Computed values

We ran r2SCAN on BaSrZn intermetallic in I4mm and found that its magnitude of C$_Q$(Sr) is 13.0 MHz, its Sr NQR frequency ν$_{NQR}$ (highest line) is 2.17 MHz, its V$_{zz}$ at the Zn nucleus is 1.15 ×10²¹ V/m², its η of the EFG at Zn is 0.00, its magnitude of C$_Q$(Zn) is 3.40 MHz and its Zn NQR frequency ν$_{NQR}$ (highest line) is 1.02 MHz.
When Sr2Pt3AuZn4 in P-4m2 is calculated with r2SCAN, the magnitude of C$_Q$(Au) is 328 MHz and the Au NQR frequency ν$_{NQR}$ (highest line) is 164 MHz.
When monoclinic UNi2Cs2S4 in C2/m is calculated with r2SCAN, the magnitude of C$_Q$(Ni) is 11.3 MHz and the Ni NQR frequency ν$_{NQR}$ (highest line) is 5.86 MHz.
When SrAuIn$_3$ intermetallic in I4mm is calculated with r2SCAN, the magnitude of C$_Q$(Au) is 123 MHz and the Au NQR frequency ν$_{NQR}$ (highest line) is 61.6 MHz.